Relaxed structures from a DFT study of a neutral S atom on Ge's site in clean Ge(001)-2×1, strained by −3.0% in its plane

They can include metastable forms and reference structures, such as a clean host or a free molecule. Learned potentials proposed many of the starting structures, and made any amorphous part.

A slab (Ge111H16S), relaxed in r2SCAN+rVV10 with the first 32 atoms held:
128
Lattice="10.975 0 0 0 10.975 0 0 0 32.5" pbc="T T F"
H 3.304 0.56 6
H 8.791 0.56 6
H 4.928 2.184 6
H 10.415 2.184 6
H 0.56 3.304 6
H 6.047 3.304 6
H 2.184 4.928 6
H 7.671 4.928 6
H 3.304 6.047 6
H 8.791 6.047 6
H 4.928 7.671 6
H 10.415 7.671 6
H 0.56 8.791 6
H 6.047 8.791 6
H 2.184 10.415 6
H 7.671 10.415 6
Ge 4.116 1.372 7.026
Ge 9.603 1.372 7.026
Ge 1.372 4.116 7.026
Ge 6.859 4.116 7.026
Ge 4.116 6.859 7.026
Ge 9.603 6.859 7.026
Ge 1.372 9.603 7.026
Ge 6.859 9.603 7.026
Ge 0 0 8.47
Ge 5.487 0 8.47
Ge 2.744 2.744 8.47
Ge 8.231 2.744 8.47
Ge 0 5.487 8.47
Ge 5.487 5.487 8.47
Ge 2.744 8.231 8.47
Ge 8.231 8.231 8.47
Ge 1.374 1.371 9.903
Ge 6.859 1.372 9.912
Ge 4.112 4.118 9.908
Ge 9.602 4.116 9.906
Ge 1.371 6.86 9.911
Ge 6.861 6.857 9.903
Ge 4.116 9.603 9.905
Ge 9.603 9.603 9.909
Ge 2.744 0.001 11.345
Ge 0.003 2.742 11.34
Ge 8.229 5.486 11.347
Ge 5.491 8.23 11.34
Ge 5.481 2.747 11.351
Ge 2.744 5.489 11.356
Ge 10.974 8.232 11.354
Ge 8.233 10.974 11.355
Ge 4.112 1.37 12.794
Ge 9.614 1.375 12.789
Ge 1.366 4.11 12.791
Ge 6.854 4.12 12.792
Ge 4.124 6.866 12.789
Ge 9.595 6.858 12.792
Ge 1.374 9.61 12.792
Ge 6.859 9.593 12.791
Ge 0.005 0.004 14.242
Ge 2.731 2.735 14.239
Ge 8.233 2.743 14.221
Ge 5.495 5.504 14.243
Ge 10.962 5.479 14.229
Ge 2.758 8.246 14.228
Ge 8.226 8.225 14.247
Ge 5.49 10.969 14.228
Ge 1.37 6.867 15.637
Ge 6.888 1.345 15.659
Ge 1.368 1.369 15.709
Ge 4.116 4.114 15.657
Ge 9.579 4.118 15.68
Ge 6.859 6.866 15.717
Ge 4.122 9.616 15.692
Ge 9.601 9.607 15.677
Ge 5.512 2.733 17.06
Ge 10.921 2.726 17.129
Ge 2.731 5.495 17.075
Ge 0.015 8.232 17.091
Ge 8.24 10.964 17.147
Ge 2.753 0 17.159
Ge 8.237 5.491 17.165
Ge 5.508 8.273 17.16
Ge 4.201 1.373 18.548
Ge 1.309 4.164 18.499
Ge 4.065 6.892 18.524
Ge 9.582 1.356 18.628
Ge 6.873 4.036 18.56
Ge 9.638 6.89 18.569
Ge 1.363 9.578 18.572
Ge 6.885 9.629 18.647
Ge 2.712 2.762 19.843
Ge 5.482 5.503 19.876
Ge 0.004 5.507 20.029
Ge 2.718 8.208 20.036
Ge 0.023 10.952 20.036
Ge 5.545 0.077 20.102
Ge 8.171 2.683 20.106
Ge 8.291 8.227 20.061
S 4.067 4.136 21.161
Ge 1.464 1.383 21.408
Ge 9.586 4.117 21.425
Ge 6.888 6.764 21.415
Ge 4.122 9.61 21.401
Ge 1.428 6.786 21.53
Ge 9.655 9.608 21.591
Ge 6.801 1.442 21.716
Ge 0.053 2.752 22.777
Ge 5.562 8.24 22.751
Ge 2.859 0.055 22.909
Ge 2.892 5.395 22.943
Ge 8.246 5.444 22.968
Ge 0.097 8.194 23.03
Ge 8.276 0.021 23.084
Ge 5.563 2.911 23.326
Ge 1.589 3.869 24.333
Ge 4.396 6.783 24.29
Ge 9.802 1.419 24.405
Ge 1.705 9.376 24.428
Ge 6.974 9.406 24.402
Ge 9.583 6.895 24.453
Ge 4.164 1.345 24.597
Ge 7.324 3.816 24.743
Ge 0.938 0.536 25.203
Ge 10.565 4.845 25.289
Ge 6.502 6.018 25.273
Ge 4.843 10.101 25.309
Ge 3.271 8.263 26.012
Ge 2.439 2.309 26.118
Ge 7.982 7.871 26.105
Ge 9.142 3.041 26.24

A slab (Ge111H16S), relaxed in r2SCAN+rVV10 with the first 32 atoms held:
128
Lattice="10.975 0 0 0 10.975 0 0 0 32.5" pbc="T T F"
H 3.304 0.56 6
H 8.791 0.56 6
H 4.928 2.184 6
H 10.415 2.184 6
H 0.56 3.304 6
H 6.047 3.304 6
H 2.184 4.928 6
H 7.671 4.928 6
H 3.304 6.047 6
H 8.791 6.047 6
H 4.928 7.671 6
H 10.415 7.671 6
H 0.56 8.791 6
H 6.047 8.791 6
H 2.184 10.415 6
H 7.671 10.415 6
Ge 4.116 1.372 7.026
Ge 9.603 1.372 7.026
Ge 1.372 4.116 7.026
Ge 6.859 4.116 7.026
Ge 4.116 6.859 7.026
Ge 9.603 6.859 7.026
Ge 1.372 9.603 7.026
Ge 6.859 9.603 7.026
Ge 0 0 8.47
Ge 5.487 0 8.47
Ge 2.744 2.744 8.47
Ge 8.231 2.744 8.47
Ge 0 5.487 8.47
Ge 5.487 5.487 8.47
Ge 2.744 8.231 8.47
Ge 8.231 8.231 8.47
Ge 1.371 1.373 9.904
Ge 6.859 1.372 9.91
Ge 4.114 4.117 9.909
Ge 9.604 4.114 9.904
Ge 1.372 6.86 9.91
Ge 6.86 6.859 9.906
Ge 4.117 9.602 9.906
Ge 9.601 9.603 9.909
Ge 2.743 0.001 11.342
Ge 0 2.744 11.346
Ge 8.233 5.485 11.343
Ge 5.49 8.229 11.348
Ge 8.23 -0.001 11.354
Ge 5.485 2.745 11.35
Ge 2.743 5.488 11.355
Ge -0.001 8.233 11.351
Ge 4.108 1.372 12.788
Ge 9.608 1.372 12.791
Ge 1.368 4.113 12.794
Ge 6.863 4.116 12.788
Ge 4.12 6.861 12.796
Ge 9.602 6.854 12.788
Ge 1.373 9.609 12.788
Ge 6.855 9.601 12.797
Ge 0.011 0.009 14.238
Ge 2.737 2.738 14.238
Ge 8.23 2.74 14.231
Ge 5.498 5.488 14.236
Ge 10.97 5.484 14.236
Ge 2.746 8.241 14.23
Ge 8.234 8.225 14.233
Ge 5.469 10.97 14.232
Ge 1.373 1.376 15.704
Ge 6.85 1.363 15.661
Ge 4.123 4.108 15.666
Ge 9.598 4.109 15.681
Ge 1.379 6.863 15.663
Ge 6.858 6.867 15.689
Ge 4.093 9.618 15.696
Ge 9.617 9.595 15.664
Ge 5.47 2.718 17.113
Ge 10.966 2.75 17.141
Ge 2.757 5.491 17.096
Ge 8.229 5.484 17.127
Ge 0.029 8.245 17.115
Ge 5.475 8.242 17.126
Ge 8.225 10.954 17.086
Ge 2.73 0.005 17.175
Ge 9.574 1.339 18.537
Ge 1.394 4.139 18.547
Ge 6.856 4.081 18.547
Ge 9.654 6.84 18.541
Ge 4.133 1.365 18.614
Ge 4.086 6.884 18.568
Ge 1.365 9.589 18.627
Ge 6.844 9.623 18.565
Ge 8.282 8.244 19.945
Ge 8.199 2.689 19.985
Ge 2.751 2.788 20.005
Ge 5.429 5.432 19.967
Ge 0.077 5.537 20.015
Ge 10.878 10.935 20.025
Ge 5.533 0.011 20.079
Ge 2.763 8.229 20.085
S 6.838 6.872 21.195
Ge 9.594 4.128 21.293
Ge 1.325 1.379 21.378
Ge 4.19 9.578 21.507
Ge 6.848 1.419 21.563
Ge 4.06 4.152 21.574
Ge 1.36 6.916 21.57
Ge 9.509 9.595 21.588
Ge 8.161 5.5 22.65
Ge 10.912 2.774 22.81
Ge 2.691 10.961 22.794
Ge 5.413 2.755 23.008
Ge 10.966 8.308 23.032
Ge 8.13 0.007 23.08
Ge 2.695 5.534 23.067
Ge 5.322 8.351 23.315
Ge 9.385 6.896 24.204
Ge 6.749 4.317 24.284
Ge 4.009 1.312 24.378
Ge 9.731 1.289 24.42
Ge 1.09 4.277 24.417
Ge 1.439 9.689 24.422
Ge 4.115 6.744 24.64
Ge 6.636 9.998 24.781
Ge 8.872 3.451 25.083
Ge 7.289 7.707 25.132
Ge 1.884 2.136 25.198
Ge 3.25 8.723 25.778
Ge 10.328 5.286 25.891
Ge 0.372 0.331 26.049
Ge 5.899 5.813 26.121
Ge 4.84 10.817 26.248

A slab (Ge111H16S), relaxed in r2SCAN+rVV10 with the first 32 atoms held:
128
Lattice="10.975 0 0 0 10.975 0 0 0 32.5" pbc="T T F"
H 3.304 0.56 6
H 8.791 0.56 6
H 4.928 2.184 6
H 10.415 2.184 6
H 0.56 3.304 6
H 6.047 3.304 6
H 2.184 4.928 6
H 7.671 4.928 6
H 3.304 6.047 6
H 8.791 6.047 6
H 4.928 7.671 6
H 10.415 7.671 6
H 0.56 8.791 6
H 6.047 8.791 6
H 2.184 10.415 6
H 7.671 10.415 6
Ge 4.116 1.372 7.026
Ge 9.603 1.372 7.026
Ge 1.372 4.116 7.026
Ge 6.859 4.116 7.026
Ge 4.116 6.859 7.026
Ge 9.603 6.859 7.026
Ge 1.372 9.603 7.026
Ge 6.859 9.603 7.026
Ge 0 0 8.47
Ge 5.487 0 8.47
Ge 2.744 2.744 8.47
Ge 8.231 2.744 8.47
Ge 0 5.487 8.47
Ge 5.487 5.487 8.47
Ge 2.744 8.231 8.47
Ge 8.231 8.231 8.47
Ge 1.371 1.372 9.904
Ge 6.859 1.372 9.91
Ge 4.115 4.117 9.909
Ge 9.604 4.114 9.904
Ge 1.372 6.86 9.91
Ge 6.86 6.858 9.906
Ge 4.117 9.601 9.906
Ge 9.601 9.605 9.909
Ge 2.743 0.001 11.341
Ge 0 2.744 11.346
Ge 8.234 5.486 11.343
Ge 5.49 8.229 11.348
Ge 8.231 0 11.355
Ge 5.486 2.745 11.351
Ge 2.745 5.489 11.354
Ge -0.001 8.234 11.35
Ge 4.11 1.37 12.788
Ge 9.606 1.376 12.794
Ge 1.372 4.111 12.792
Ge 6.864 4.117 12.788
Ge 4.118 6.863 12.797
Ge 9.603 6.855 12.788
Ge 1.372 9.611 12.788
Ge 6.858 9.598 12.795
Ge 0.006 0.007 14.238
Ge 2.735 2.733 14.238
Ge 8.235 2.749 14.237
Ge 0.004 5.488 14.231
Ge 5.494 5.485 14.233
Ge 2.749 8.25 14.232
Ge 8.232 8.222 14.237
Ge 5.478 10.972 14.229
Ge 1.369 1.371 15.704
Ge 6.856 1.364 15.661
Ge 4.124 4.101 15.664
Ge 9.61 4.121 15.681
Ge 1.381 6.868 15.661
Ge 6.852 6.861 15.69
Ge 4.101 9.626 15.696
Ge 9.612 9.596 15.667
Ge 5.474 2.714 17.113
Ge 10.97 2.753 17.142
Ge 2.765 5.494 17.086
Ge 8.236 5.49 17.128
Ge 0.027 8.248 17.114
Ge 5.477 8.245 17.126
Ge 8.229 10.963 17.096
Ge 2.74 0.015 17.176
Ge 9.58 1.35 18.548
Ge 1.405 4.145 18.539
Ge 6.879 4.063 18.539
Ge 9.639 6.864 18.548
Ge 4.131 1.38 18.627
Ge 4.096 6.875 18.564
Ge 1.38 9.586 18.614
Ge 6.836 9.634 18.567
Ge 5.475 5.434 19.94
Ge 8.184 2.669 20.016
Ge 2.785 2.842 20.026
Ge 0.056 5.522 19.987
Ge 8.287 8.291 19.967
Ge 10.931 10.968 20.005
Ge 2.735 8.188 20.08
Ge 5.491 10.957 20.084
S 6.847 6.879 21.19
Ge 9.592 4.127 21.294
Ge 1.367 1.416 21.379
Ge 4.147 9.527 21.509
Ge 6.803 1.386 21.57
Ge 4.124 4.214 21.589
Ge 1.326 6.874 21.563
Ge 9.566 9.662 21.575
Ge 8.222 5.562 22.651
Ge 2.762 0.051 22.794
Ge 10.951 2.81 22.808
Ge 5.412 2.757 23.032
Ge 10.965 8.311 23.008
Ge 8.187 0.055 23.07
Ge 2.741 5.598 23.083
Ge 5.386 8.391 23.307
Ge 6.825 4.338 24.202
Ge 9.403 6.976 24.285
Ge 4.03 1.307 24.423
Ge 9.443 1.662 24.416
Ge 1.457 3.994 24.418
Ge 1.432 9.715 24.378
Ge 6.976 9.609 24.644
Ge 3.723 7.098 24.781
Ge 10.27 4.854 25.083
Ge 6.014 6.438 25.125
Ge 0.608 0.866 25.194
Ge 4.995 10.471 25.781
Ge 8.435 3.398 25.89
Ge 2.412 2.376 26.048
Ge 7.907 7.823 26.123
Ge 2.895 8.883 26.256

A slab (Ge111H16S), relaxed in r2SCAN+rVV10 with the first 32 atoms held:
128
Lattice="10.975 0 0 0 10.975 0 0 0 32.5" pbc="T T F"
H 3.304 0.56 6
H 8.791 0.56 6
H 4.928 2.184 6
H 10.415 2.184 6
H 0.56 3.304 6
H 6.047 3.304 6
H 2.184 4.928 6
H 7.671 4.928 6
H 3.304 6.047 6
H 8.791 6.047 6
H 4.928 7.671 6
H 10.415 7.671 6
H 0.56 8.791 6
H 6.047 8.791 6
H 2.184 10.415 6
H 7.671 10.415 6
Ge 4.116 1.372 7.026
Ge 9.603 1.372 7.026
Ge 1.372 4.116 7.026
Ge 6.859 4.116 7.026
Ge 4.116 6.859 7.026
Ge 9.603 6.859 7.026
Ge 1.372 9.603 7.026
Ge 6.859 9.603 7.026
Ge 0 0 8.47
Ge 5.487 0 8.47
Ge 2.744 2.744 8.47
Ge 8.231 2.744 8.47
Ge 0 5.487 8.47
Ge 5.487 5.487 8.47
Ge 2.744 8.231 8.47
Ge 8.231 8.231 8.47
Ge 1.373 1.37 9.905
Ge 6.859 1.373 9.91
Ge 4.114 4.117 9.91
Ge 9.606 4.114 9.905
Ge 1.371 6.86 9.911
Ge 6.858 6.86 9.905
Ge 4.114 9.604 9.905
Ge 9.603 9.603 9.911
Ge 2.743 -0.001 11.348
Ge 0.005 2.743 11.344
Ge 8.233 5.488 11.341
Ge 5.487 8.234 11.342
Ge 8.231 0 11.353
Ge 5.484 2.742 11.355
Ge 2.742 5.488 11.355
Ge -0.001 8.231 11.358
Ge 4.11 1.368 12.799
Ge 9.614 1.371 12.789
Ge 1.372 4.109 12.797
Ge 6.863 4.12 12.786
Ge 4.113 6.872 12.79
Ge 9.597 6.853 12.795
Ge 1.375 9.607 12.798
Ge 6.853 9.603 12.791
Ge 0.006 0.005 14.243
Ge 8.244 2.752 14.223
Ge 5.491 5.499 14.222
Ge 10.97 5.484 14.239
Ge 2.751 8.242 14.246
Ge 8.224 8.226 14.235
Ge 5.474 10.967 14.243
Ge 2.739 2.731 14.251
Ge 1.368 1.368 15.714
Ge 6.887 1.361 15.653
Ge 4.116 4.138 15.666
Ge 9.611 4.097 15.699
Ge 1.372 6.857 15.668
Ge 6.83 6.874 15.694
Ge 4.114 9.608 15.716
Ge 9.602 9.597 15.666
Ge 5.461 2.699 17.063
Ge 2.733 5.481 17.113
Ge 8.261 5.53 17.105
Ge 10.961 8.214 17.1
Ge 8.226 10.959 17.107
Ge 2.746 0.008 17.17
Ge 10.974 2.741 17.171
Ge 5.479 8.232 17.175
Ge 4.136 1.406 18.613
Ge 9.556 1.36 18.573
Ge 1.388 4.131 18.589
S 6.835 4.081 18.567
Ge 4.096 6.819 18.583
Ge 9.609 6.877 18.61
Ge 1.342 9.573 18.587
Ge 6.875 9.619 18.591
Ge 5.495 0.006 20.031
Ge 0.02 5.503 20.03
Ge 10.935 10.959 20.031
Ge 8.19 2.659 20.109
Ge 2.77 2.789 20.051
Ge 5.447 5.491 20.101
Ge 2.692 8.169 20.052
Ge 8.267 8.283 20.052
Ge 1.361 1.374 21.394
Ge 9.575 4.139 21.405
Ge 6.885 6.874 21.425
Ge 4.088 9.591 21.397
Ge 6.789 1.331 21.604
Ge 4.12 4.104 21.598
Ge 1.341 6.831 21.583
Ge 9.618 9.623 21.581
Ge 10.943 2.73 22.812
Ge 5.456 8.229 22.83
Ge 2.726 10.973 22.819
Ge 8.216 5.488 22.865
Ge 5.466 2.732 23.097
Ge 2.731 5.481 23.062
Ge 10.961 8.224 23.063
Ge 8.221 10.961 23.062
Ge 3.952 1.377 24.439
Ge 9.544 1.511 24.428
Ge 1.4 3.952 24.425
Ge 4.061 6.996 24.434
Ge 6.898 9.437 24.441
Ge 1.512 9.551 24.423
Ge 6.989 4.069 24.452
Ge 9.453 6.899 24.452
Ge 0.669 0.671 25.234
Ge 10.289 4.795 25.256
Ge 6.152 6.165 25.277
Ge 4.809 10.27 25.275
Ge 2.334 2.337 26.086
Ge 8.614 3.122 26.099
Ge 7.834 7.835 26.114
Ge 3.112 8.605 26.095

A slab (Ge111H16S), relaxed in r2SCAN+rVV10 with the first 32 atoms held:
128
Lattice="10.975 0 0 0 10.975 0 0 0 32.5" pbc="T T F"
H 3.304 0.56 6
H 8.791 0.56 6
H 4.928 2.184 6
H 10.415 2.184 6
H 0.56 3.304 6
H 6.047 3.304 6
H 2.184 4.928 6
H 7.671 4.928 6
H 3.304 6.047 6
H 8.791 6.047 6
H 4.928 7.671 6
H 10.415 7.671 6
H 0.56 8.791 6
H 6.047 8.791 6
H 2.184 10.415 6
H 7.671 10.415 6
Ge 4.116 1.372 7.026
Ge 9.603 1.372 7.026
Ge 1.372 4.116 7.026
Ge 6.859 4.116 7.026
Ge 4.116 6.859 7.026
Ge 9.603 6.859 7.026
Ge 1.372 9.603 7.026
Ge 6.859 9.603 7.026
Ge 0 0 8.47
Ge 5.487 0 8.47
Ge 2.744 2.744 8.47
Ge 8.231 2.744 8.47
Ge 0 5.487 8.47
Ge 5.487 5.487 8.47
Ge 2.744 8.231 8.47
Ge 8.231 8.231 8.47
Ge 1.373 1.37 9.905
Ge 6.861 1.371 9.911
Ge 4.116 4.115 9.91
Ge 9.604 4.114 9.904
Ge 1.372 6.859 9.911
Ge 6.857 6.861 9.905
Ge 4.115 9.604 9.905
Ge 9.604 9.602 9.911
Ge 0.003 2.742 11.342
Ge 8.232 5.489 11.341
Ge 5.487 8.237 11.344
Ge 2.743 10.974 11.348
Ge 5.485 2.74 11.355
Ge 2.744 5.487 11.353
Ge 0 8.23 11.358
Ge 8.232 10.973 11.355
Ge 4.112 1.365 12.799
Ge 9.616 1.369 12.79
Ge 1.371 4.108 12.791
Ge 6.865 4.119 12.787
Ge 4.115 6.87 12.789
Ge 9.597 6.852 12.795
Ge 1.376 9.606 12.798
Ge 6.854 9.604 12.797
Ge 0.011 0.006 14.246
Ge 2.735 2.73 14.243
Ge 8.243 2.747 14.222
Ge 5.496 5.499 14.223
Ge 10.97 5.48 14.236
Ge 2.749 8.237 14.243
Ge 8.227 8.226 14.239
Ge 5.476 10.97 14.252
Ge 1.377 1.369 15.717
Ge 6.883 1.372 15.666
Ge 4.105 4.142 15.653
Ge 9.618 4.086 15.694
Ge 1.366 6.857 15.666
Ge 6.842 6.867 15.699
Ge 4.114 9.598 15.713
Ge 9.602 9.602 15.668
Ge 5.444 2.717 17.064
Ge 2.728 5.481 17.108
Ge 8.275 5.516 17.104
Ge 10.958 8.216 17.1
Ge 8.226 10.963 17.112
Ge 2.753 0.001 17.17
Ge 0.001 2.734 17.175
Ge 5.485 8.229 17.171
Ge 9.564 1.35 18.583
Ge 4.15 1.392 18.613
Ge 1.388 4.131 18.59
S 6.827 4.088 18.567
Ge 4.105 6.81 18.574
Ge 9.622 6.863 18.61
Ge 1.344 9.571 18.587
Ge 6.875 9.619 18.589
Ge 2.75 2.751 20.031
Ge 2.728 8.19 20.032
Ge 8.247 8.249 20.028
Ge 5.533 0.025 20.052
Ge 8.236 2.7 20.102
Ge 5.404 5.443 20.108
Ge 0.054 5.522 20.053
Ge 10.914 10.921 20.053
Ge 1.358 1.347 21.396
Ge 9.615 4.142 21.424
Ge 6.88 6.834 21.404
Ge 4.115 9.594 21.396
Ge 6.848 1.376 21.599
Ge 4.075 4.044 21.605
Ge 1.393 6.873 21.583
Ge 9.577 9.569 21.582
Ge 10.969 2.712 22.828
Ge 5.472 8.202 22.814
Ge 2.739 10.96 22.82
Ge 8.23 5.475 22.861
Ge 5.475 2.722 23.098
Ge 2.731 5.475 23.064
Ge 10.969 8.216 23.064
Ge 8.226 10.96 23.061
Ge 4.122 1.208 24.442
Ge 9.74 1.313 24.435
Ge 1.207 4.147 24.439
Ge 6.815 4.246 24.449
Ge 4.255 6.798 24.431
Ge 6.698 9.629 24.425
Ge 1.322 9.741 24.423
Ge 9.645 6.706 24.452
Ge 3.419 8.9 25.235
Ge 2.035 2.056 25.275
Ge 8.909 3.404 25.277
Ge 7.544 7.545 25.259
Ge 0.37 0.36 26.099
Ge 10.582 5.085 26.112
Ge 5.87 5.869 26.098
Ge 5.085 10.567 26.088

A slab (Ge111H16S, net moment 1 μB), relaxed in r2SCAN+rVV10 with the first 32 atoms held:
128
Lattice="10.975 0 0 0 10.975 0 0 0 32.5" pbc="T T F"
H 3.304 0.56 6
H 8.791 0.56 6
H 4.928 2.184 6
H 10.415 2.184 6
H 0.56 3.304 6
H 6.047 3.304 6
H 2.184 4.928 6
H 7.671 4.928 6
H 3.304 6.047 6
H 8.791 6.047 6
H 4.928 7.671 6
H 10.415 7.671 6
H 0.56 8.791 6
H 6.047 8.791 6
H 2.184 10.415 6
H 7.671 10.415 6
Ge 4.116 1.372 7.026
Ge 9.603 1.372 7.026
Ge 1.372 4.116 7.026
Ge 6.859 4.116 7.026
Ge 4.116 6.859 7.026
Ge 9.603 6.859 7.026
Ge 1.372 9.603 7.026
Ge 6.859 9.603 7.026
Ge 0 0 8.47
Ge 5.487 0 8.47
Ge 2.744 2.744 8.47
Ge 8.231 2.744 8.47
Ge 0 5.487 8.47
Ge 5.487 5.487 8.47
Ge 2.744 8.231 8.47
Ge 8.231 8.231 8.47
Ge 1.374 1.371 9.905
Ge 6.86 1.371 9.911
Ge 4.117 4.115 9.91
Ge 9.604 4.114 9.905
Ge 1.371 6.859 9.911
Ge 6.857 6.863 9.905
Ge 4.114 9.605 9.905
Ge 9.604 9.601 9.91
Ge 0.004 2.742 11.343
Ge 8.23 5.488 11.34
Ge 5.486 8.238 11.345
Ge 2.742 10.973 11.348
Ge 5.484 2.739 11.356
Ge 2.743 5.486 11.352
Ge 10.973 8.229 11.357
Ge 8.231 10.971 11.354
Ge 4.11 1.364 12.799
Ge 9.617 1.366 12.787
Ge 1.372 4.108 12.794
Ge 6.863 4.119 12.786
Ge 4.113 6.87 12.787
Ge 9.595 6.851 12.794
Ge 1.374 9.605 12.797
Ge 6.852 9.605 12.8
Ge 0.009 0.003 14.247
Ge 2.736 2.728 14.246
Ge 8.243 2.744 14.217
Ge 5.491 5.499 14.221
Ge 10.968 5.479 14.235
Ge 2.746 8.236 14.242
Ge 8.226 8.223 14.238
Ge 5.473 10.97 14.255
Ge 1.374 1.366 15.717
Ge 6.887 1.373 15.665
Ge 4.104 4.144 15.657
Ge 9.619 4.078 15.69
Ge 1.363 6.857 15.666
Ge 6.834 6.868 15.696
Ge 4.109 9.596 15.714
Ge 9.599 9.597 15.668
Ge 5.448 2.719 17.065
Ge 2.72 5.479 17.109
Ge 8.266 5.507 17.093
Ge 10.953 8.211 17.103
Ge 8.222 10.957 17.111
Ge 2.75 -0.001 17.171
Ge 10.973 2.729 17.177
Ge 5.479 8.226 17.174
S 6.826 4.083 18.54
Ge 9.561 1.341 18.581
Ge 4.147 1.391 18.616
Ge 1.382 4.127 18.593
Ge 4.093 6.809 18.574
Ge 9.613 6.854 18.611
Ge 1.336 9.572 18.59
Ge 6.868 9.616 18.59
Ge 2.744 2.747 20.034
Ge 2.714 8.184 20.033
Ge 8.239 8.244 20.026
Ge 5.523 0.018 20.055
Ge 8.227 2.686 20.093
Ge 5.387 5.441 20.105
Ge 0.042 5.512 20.057
Ge 10.906 10.917 20.057
Ge 1.353 1.34 21.399
Ge 9.604 4.127 21.424
Ge 6.875 6.822 21.399
Ge 4.105 9.584 21.396
Ge 6.836 1.369 21.602
Ge 4.064 4.043 21.611
Ge 1.379 6.865 21.585
Ge 9.567 9.564 21.584
Ge 10.957 2.699 22.834
Ge 5.463 8.188 22.808
Ge 2.731 10.95 22.824
Ge 8.22 5.463 22.86
Ge 5.465 2.718 23.103
Ge 2.713 5.469 23.071
Ge 10.957 8.21 23.068
Ge 8.215 10.954 23.064
Ge 4.101 1.205 24.443
Ge 9.726 1.309 24.442
Ge 1.188 4.14 24.444
Ge 4.241 6.797 24.429
Ge 6.682 9.622 24.42
Ge 1.308 9.737 24.428
Ge 6.81 4.237 24.453
Ge 9.628 6.699 24.452
Ge 3.41 8.902 25.242
Ge 2.022 2.057 25.31
Ge 8.898 3.4 25.304
Ge 7.523 7.534 25.259
Ge 0.349 0.347 26.104
Ge 10.572 5.09 26.116
Ge 5.85 5.857 26.094
Ge 5.078 10.568 26.083

A slab (Ge111H16S), relaxed in r2SCAN+rVV10 with the first 32 atoms held:
128
Lattice="10.975 0 0 0 10.975 0 0 0 32.5" pbc="T T F"
H 3.304 0.56 6
H 8.791 0.56 6
H 4.928 2.184 6
H 10.415 2.184 6
H 0.56 3.304 6
H 6.047 3.304 6
H 2.184 4.928 6
H 7.671 4.928 6
H 3.304 6.047 6
H 8.791 6.047 6
H 4.928 7.671 6
H 10.415 7.671 6
H 0.56 8.791 6
H 6.047 8.791 6
H 2.184 10.415 6
H 7.671 10.415 6
Ge 4.116 1.372 7.026
Ge 9.603 1.372 7.026
Ge 1.372 4.116 7.026
Ge 6.859 4.116 7.026
Ge 4.116 6.859 7.026
Ge 9.603 6.859 7.026
Ge 1.372 9.603 7.026
Ge 6.859 9.603 7.026
Ge 0 0 8.47
Ge 5.487 0 8.47
Ge 2.744 2.744 8.47
Ge 8.231 2.744 8.47
Ge 0 5.487 8.47
Ge 5.487 5.487 8.47
Ge 2.744 8.231 8.47
Ge 8.231 8.231 8.47
Ge 1.373 1.371 9.904
Ge 6.859 1.372 9.911
Ge 4.115 4.117 9.911
Ge 9.605 4.114 9.905
Ge 1.37 6.861 9.911
Ge 6.859 6.859 9.903
Ge 4.114 9.605 9.905
Ge 9.603 9.603 9.911
Ge 2.743 0.001 11.347
Ge 0.006 2.744 11.342
Ge 8.234 5.49 11.341
Ge 5.486 8.231 11.339
Ge 5.484 2.742 11.356
Ge 2.742 5.49 11.355
Ge 10.974 8.232 11.36
Ge 8.231 10.973 11.354
Ge 4.109 1.369 12.798
Ge 9.614 1.373 12.786
Ge 1.372 4.111 12.795
Ge 6.863 4.124 12.786
Ge 4.111 6.875 12.791
Ge 9.597 6.854 12.798
Ge 1.376 9.61 12.798
Ge 6.853 9.594 12.788
Ge 0.006 0.009 14.242
Ge 8.244 2.754 14.22
Ge -0.001 5.486 14.24
Ge 5.49 5.501 14.222
Ge 2.749 8.247 14.248
Ge 8.223 8.224 14.242
Ge 5.474 10.96 14.234
Ge 2.739 2.736 14.251
Ge 6.886 1.354 15.637
Ge 1.368 1.374 15.712
Ge 4.116 4.142 15.664
Ge 9.616 4.097 15.695
Ge 1.373 6.862 15.672
Ge 6.824 6.873 15.702
Ge 4.115 9.611 15.719
Ge 9.603 9.601 15.664
Ge 5.472 2.698 17.043
Ge 2.74 5.492 17.117
Ge 8.269 5.527 17.103
Ge 10.96 8.222 17.102
Ge 8.225 10.965 17.102
Ge 2.749 0.02 17.168
Ge 0.003 2.748 17.172
Ge 5.476 8.237 17.184
S 6.83 4.1 18.534
Ge 4.14 1.425 18.605
Ge 9.551 1.372 18.567
Ge 1.389 4.144 18.59
Ge 4.095 6.829 18.599
Ge 9.603 6.889 18.613
Ge 1.34 9.59 18.587
Ge 6.875 9.631 18.59
Ge 5.497 0.028 20.026
Ge 10.934 0.006 20.028
Ge 0.025 5.526 20.028
Ge 8.19 2.692 20.087
Ge 2.779 2.811 20.051
Ge 5.458 5.52 20.121
Ge 2.692 8.191 20.054
Ge 8.265 8.301 20.057
Ge 1.353 1.408 21.389
Ge 9.559 4.177 21.393
Ge 6.87 6.921 21.446
Ge 4.079 9.626 21.393
Ge 6.787 1.367 21.594
Ge 4.118 4.131 21.605
Ge 1.34 6.857 21.586
Ge 9.619 9.645 21.58
Ge 2.718 0.036 22.815
Ge 10.939 2.778 22.802
Ge 8.211 5.526 22.865
Ge 5.45 8.294 22.851
Ge 8.228 0.024 23.053
Ge 5.467 2.76 23.101
Ge 2.736 5.511 23.064
Ge 10.965 8.254 23.067
Ge 3.963 1.383 24.43
Ge 9.557 1.545 24.416
Ge 1.406 3.983 24.43
Ge 4.064 7.031 24.439
Ge 1.525 9.571 24.427
Ge 6.998 4.092 24.458
Ge 9.463 6.918 24.451
Ge 6.911 9.488 24.458
Ge 0.687 0.704 25.225
Ge 10.299 4.82 25.286
Ge 6.169 6.204 25.266
Ge 4.834 10.305 25.336
Ge 2.356 2.366 26.077
Ge 8.617 3.137 26.102
Ge 7.856 7.873 26.108
Ge 3.11 8.625 26.115
